Task: estimate the r2SCAN+rVV10 result for the reaction O-AlEt2* + N2H4 → O-AlEt(NHNH2)* + C2H6 (co-reactant's ligand exchange; following O-H* + AlEt3 → O-AlEt2* + C2H6; the grafted Al is bonded to one O and one OH of the surface) on (101) face of α-cristobalite (SiO2) bearing 4.9 single silanols (≡Si–OH) per square nanometre (simulation cell of area 1.63 nm²) (remark: includes a rearrangement of the surface).
Answer: change in zero-point energy upon adsorption, before any reaction 0.06 eV

Task: estimate the r2SCAN+rVV10 result for the reaction Si3H8(g) → Si3H7* + H* (dissociative adsorption) at facing atoms of two dimer rows (bare Si and bare Si) on clean silicon (001) surface with a 2×1 reconstruction (surface supercell of 2.36 nm²).
Answer: ZPE(adsorbed state before reaction) − ZPE(separated reactants) 0.02 eV and zero-point energy correction to the reaction energy from the separated reactants to the product 0.03 eV